First-principles data

the sigma-3 [1-10] tilt boundary joining the (441) plane of one bcc Ta grain to the (225) plane of the other was studied in r2SCAN + Landauer transport (remark: this method missed its lab check; may include another fault beside the boundary; a lower structure may exist; may depend on the cell's size), where its specific resistance equals 1.19 fΩ m², its average probability that an electron coming from the (441) grain is reflected equals 67.1 %, its average probability that an electron coming from the (225) grain is reflected equals 67.5 % and its Landauer conductance per unit cross-sectional area equals 0.5640 ×10¹⁵ S/m².